| compound | case | functional | remark | result |
|---|---|---|---|---|
| substitutional Cl at the O site in amorphous InGaZnO4 | at an O site originally bonded to Ga at 1.89 Å, Ga at 1.89 Å, In at 2.20 Å, Fermi level at the conduction band minimum, against ½Cl2 and ½O2 | r²SCAN | a learned potential made the glass; not checked against measurements; one site in one model | charged-state formation energy (q = +1) 2.03 eV; charged-state formation energy (q = -1) 3.88 eV |
| Ru(cyclo[CCHCHCHCH]) adsorbed on Ru(10-15) | - | rev-vdW-DF2 | this method missed its lab check | ΔEf (vs. Ru(s), CH4(g), H2(g)) 4.14 eV |
| Mo(CO)3 adsorbed on Si-terminated hexagonal MoSi2(10-11) | - | optB88-vdW//rev-vdW-DF2 | the same calculation in rev-vdW-DF2 missed its lab check | formation energy relative to Mo(s), CH4(g), H2O(g) and H2(g) 3.60 eV |
| cyclo[CH(Si)CHCHCHCH]* on Si-terminated CoSi2(111) | - | r2SCAN+rVV10//rev-vdW-DF2 | the same calculation in rev-vdW-DF2 missed its lab check | E_form (ref. SiH4(g), CH4(g), H2(g)) 5.38 eV |
| HCOO adsorbed on the Rh(111) surface precovered with 6.0 × 10^14 Cl atoms/cm² | 1.01 nm² cell | optB88-vdW//rev-vdW-DF2 | the same calculation in rev-vdW-DF2 missed its lab check on clean surfaces | E_form (ref. H2O(g), CH4(g), H2(g)) 1.23 eV; weakening of adsorption relative to the clean surface (positive if weaker) 0.25 eV |
| HfI2 on the Hf/N-terminated (100) surface of HfN | - | RPBE//rev-vdW-DF2 | the same calculation in rev-vdW-DF2 missed its lab check | ΔEf (vs. Hf(s), HI(g), H2(g)) -3.16 eV |
| O-site N in amorphous In-Ga mixed oxide ([In]:[Ga] = 2:1) | at an O site originally bonded to Ga at 1.83 Å, In at 2.03 Å, In at 2.11 Å, Fermi level at the conduction band minimum, against ½N2 and ½O2 | DD-PBE0 | a learned potential made the glass; not checked against measurements, and a related check on crystals missed; a single hole may be bound too weakly; one site in one model | charged-state formation energy (q = 0) 4.78 eV |
| interstitial F in amorphous In-Zn oxide (In:Zn = 2:1) | at a site where it rests at charge -1 as a fluoride ion, with F bonded to In at 2.17 Å, In at 2.24 Å, Fermi level at the conduction band minimum, against ½F2 | DD-PBE0 | a learned potential made the glass; not checked against measurements; one site in one model | charged-state formation energy (q = -1) -2.66 eV |
| O interstitial in 1:4:1 (In:Ga:Zn) amorphous In-Ga-Zn oxide | at a site where it rests at charge 0 as a peroxide ion, with O bonded to Ga at 2.03 Å, Ga at 2.10 Å, and O bonded to Zn at 2.03 Å, In at 2.17 Å, In at 2.25 Å, Fermi level at the conduction band minimum, against ½O2 | DD-PBE0 | a learned potential made the glass; not checked against measurements, and a related check on crystals missed; one site in one model | charged-state formation energy (q = 0) 0.88 eV; charged-state formation energy (q = -2) -3.05 eV |
| Mo(NH3)(CO)3 adsorbed on Mo/N-terminated β-Mo2N(001) | - | optB88-vdW//rev-vdW-DF2 | the same calculation in rev-vdW-DF2 missed its lab check | formation energy relative to Mo(s), CH4(g), H2O(g), NH3(g) and H2(g) 2.17 eV |
| Si-terminated TiSi(210) (lattice constants b < c < a) with adsorbed CN | - | rev-vdW-DF2 | this method missed its lab check | E_form (ref. CH4(g), NH3(g), H2(g)) 1.91 eV |
| substitutional nitrogen impurity (N_O) in amorphous In-Ga-Zn-O of composition In:Ga:Zn = 4:1:1 | at an O site originally bonded to Ga at 1.98 Å, Zn at 2.05 Å, In at 2.11 Å, In at 2.21 Å, Fermi level at the conduction band minimum, against ½N2 and ½O2 | DD-PBE0 | a learned potential made the glass; not checked against measurements, and a related check on crystals missed; a single hole may be bound too weakly; one site in one model; may include the glass's own relaxation | charged-state formation energy (q = 0) 5.01 eV |
| O interstitial in 1:2:1 (In:Ga:Zn) amorphous In-Ga-Zn oxide | at a site where it rests at charge 0 as a peroxide ion, with O bonded to Zn at 2.03 Å, In at 2.17 Å, and O bonded to In at 2.18 Å, In at 2.25 Å, In at 2.52 Å, Fermi level at the conduction band minimum, against ½O2 | r²SCAN | a learned potential made the glass; not checked against measurements, and a related check on crystals missed; a single hole may be bound too weakly; one site in one model | charged-state formation energy (q = -1) -0.57 eV |
| O2 interstitial in amorphous In-Zn oxide with a cation ratio of In:Zn = 1:1 | at a site beside a void where it rests at charge 0 as a triplet O2 molecule, with O bonded to In at 2.60 Å, and O bonded to Zn at 2.29 Å, Zn at 2.40 Å, Fermi level at the conduction band minimum, against O2 gas | r²SCAN | a learned potential made the glass; not checked against measurements, and a related check on crystals missed; without dispersion; one site in one model; includes a lasting rearrangement of the glass | charged-state formation energy (q = -1) 0.85 eV |
| cyclo[CCH(O)CHCH2CHCH](ads) on Ir(211) | - | RPBE//rev-vdW-DF2 | the same calculation in rev-vdW-DF2 missed its lab check | E_form (ref. H2O(g), CH4(g), H2(g)) 8.36 eV |
| NbH2 on the Si-terminated (10-12) surface of NbSi2 | - | rev-vdW-DF2 | this method missed its lab check; the surface itself rearranges | energy of formation from Nb(s) and H2(g) -0.56 eV |